formula, space group, theory, density [g/cm³], energy above competing phases [meV/atom], cohesive energy [eV/atom], states at Fermi level [per eV per atom]
Tl7Pb5, "Pmm2, no. 25", DFT-r2SCAN, 11.13, 9, 2.40, 0.42